DD-RSH-CAM predicts that Al incorporated on the Si sublattice in β-trisilicon tetranitride (#176) (remark: this method missed its lab check on levels) has a free-to-bound emission linewidth at 300 K (electron capture in charge state 0) of 0.73 eV.
DD-RSH-CAM gives B incorporated on the C sublattice in silicon carbodiimide nitride (#41) (remark: a lower state may be missing; this method missed its lab check on levels) a free-to-bound emission linewidth at 300 K (electron capture in charge state 0) of 0.69 eV.
DD-RSH-CAM gives Ti incorporated on the Ga sublattice in Al₇GaN₈ (#8) (an ordered alloy) (remark: this method missed its lab check on levels) an emission FWHM at 300 K for hole capture in charge state 0 of 0.69 eV.
DD-RSH-CAM gives Mo incorporated on the In sublattice in cubic indium monophosphide (#216) an emission FWHM at 300 K for hole capture in charge state 0 of 0.28 eV.
DD-RSH-CAM gives Ca incorporated on the In sublattice in Al₇InN₈ (#8) (an ordered alloy) (remark: a lower state may be missing; this method missed its lab check on levels) a free-to-bound emission linewidth at 300 K (electron capture in charge state 0) of 0.61 eV.
HSE06 gives Ge incorporated on the P sublattice in AsIn₄P₃ (#215) (an ordered alloy) (remark: not converged with the cell's size; not checked against measurements) a free-to-bound emission linewidth at 300 K (electron capture in charge state 0) of 0.28 eV.
HSE06 gives Au on Hf's site in HfO2 (Pca21) an emission FWHM at 300 K for hole capture in charge state -2 of 0.71 eV.
HSE06 predicts that B in an interstitial position in 3C-carborundum (remark: a lower state may be missing; a charge may not be stable; this method missed its lab check on levels) has an emission FWHM at 300 K for hole capture in charge state +2 of 0.58 eV.
DD-RSH-CAM gives a substitutional H atom in diamond-cubic germanium (#227) (remark: an unsure finite-size correction; may be too deep; a charge may not be stable; this method missed its lab check on levels) an emission FWHM at 300 K for hole capture in charge state -2 of 0.17 eV.
HSE06 predicts that B on As's site in zinc-blende AlAs (F-43m) has a free-to-bound emission linewidth at 300 K (electron capture in charge state -1) of 0.34 eV.
HSE06 gives Bi on Ga's site in ZnInGaO4 (R3m) an emission FWHM at 300 K for hole capture in charge state 0 of 0.58 eV.
HSE06 gives Pt incorporated on the B sublattice in h-boron nitride an emission FWHM at 300 K for hole capture in charge state -1 of 0.55 eV.
HSE06 gives Hf incorporated on the Sc sublattice in Al₇N₈Sc (#8) (an ordered alloy) (remark: this method missed its lab check on levels) an emission FWHM at 300 K for hole capture in charge state 0 of 0.72 eV.
HSE06 predicts that Ag incorporated on the Si sublattice in alpha-quartz silicon(IV) oxide (#154) has an emission FWHM at 300 K for hole capture in charge state -2 of 0.72 eV.
DD-RSH-CAM predicts that As in an interstitial position in diamond cubic elemental silicon (remark: a lower state may be missing; this method missed its lab check on levels) has a free-to-bound emission linewidth at 300 K (electron capture in charge state +1) of 0.23 eV.
HSE06 predicts that P on Mg's site in rutile MgF2 (P42/mnm) has an emission FWHM at 300 K for hole capture in charge state 0 of 1.03 eV.
DD-RSH-CAM predicts that W on Si's site in Si2ON2 (Cmc21) has a free-to-bound emission linewidth at 300 K (electron capture in charge state +1) of 0.80 eV.
HSE06 predicts that W incorporated on the Ca sublattice in calcium difluoride (#225) has an emission FWHM at 300 K for hole capture in charge state +1 of 0.96 eV.
HSE06 predicts that As in an interstitial position in zinc-blende boron monophosphide (remark: a lower state may be missing; not converged with the cell's size; this method missed its lab check on levels) has an emission FWHM at 300 K for hole capture in charge state -1 of 0.28 eV.
DD-RSH-CAM gives Sn on Zn's site in zinc-blende ZnSe (F-43m) (remark: a charge may not be stable) an emission FWHM at 300 K for hole capture in charge state +1 of 0.40 eV.
DD-RSH-CAM predicts that I incorporated on the S sublattice in 2H-moly disulfide (#194) (remark: this method missed its lab check on levels) has an emission FWHM at 300 K for hole capture in charge state 0 of 0.22 eV.
DD-RSH-CAM gives vanadium incorporated on the Ta sublattice in B-ditantalum pentoxide (#15) (remark: this method missed its lab check on levels) an emission FWHM at 300 K for hole capture in charge state -2 of 0.84 eV.
HSE06 predicts that Sn incorporated on the Nb sublattice in B-diniobium pentoxide (remark: not checked against measurements) has a free-to-bound emission linewidth at 300 K (electron capture in charge state 0) of 0.76 eV.
HSE06 predicts that Zr incorporated on the Al sublattice in Al₃N₄Y (#8) (an ordered alloy, on the 2a site with 4 N neighbours at a mean 1.95 Å) (remark: this method missed its lab check on levels) has an emission FWHM at 300 K for hole capture in charge state 0 of 0.61 eV.
DD-RSH-CAM gives P in an interstitial position in 2H-tungsten(IV) sulfide (remark: a lower state may be missing; this method missed its lab check on levels) a free-to-bound emission linewidth at 300 K (electron capture in charge state 0) of 0.16 eV.
DD-RSH-CAM gives Si incorporated on the P sublattice in zinc-blende gallium monophosphide (remark: this method missed its lab check on levels) a free-to-bound emission linewidth at 300 K (electron capture in charge state 0) of 0.26 eV.
DD-RSH-CAM predicts that Mg on Ti's site in tetragonal PbTiO3 (P4mm) (remark: may be too deep) has a free-to-bound emission linewidth at 300 K (electron capture in charge state -1) of 0.61 eV.
HSE06 gives Re incorporated on the Zn sublattice in wurtzite zinc monoxide an emission FWHM at 300 K for hole capture in charge state +2 of 0.60 eV.
HSE06 predicts that La incorporated on the Pb sublattice in lead zirconate titanate 50/50 (#160) (on the 3a site with 9 O neighbours at a mean 2.77 Å) (remark: a lower state may be missing; this method missed its lab check on levels) has an emission FWHM at 300 K for hole capture in charge state 0 of 0.60 eV.
HSE06 predicts that F incorporated on the Se sublattice in AsGeSe (#52) (remark: a charge may not be stable; this method missed its lab check on levels) has an emission FWHM at 300 K for hole capture in charge state 0 of 0.45 eV.
HSE06 predicts that Al in an interstitial position in hafnium zirconate (#65) (remark: a lower state may be missing; this method missed its lab check on levels) has an emission FWHM at 300 K for hole capture in charge state +2 of 0.67 eV.
DD-RSH-CAM gives W incorporated on the Ti sublattice in tetragonal perovskite barium metatitanate (remark: the perfect host is probably unstable at 0 K) an emission FWHM at 300 K for hole capture in charge state +1 of 0.74 eV.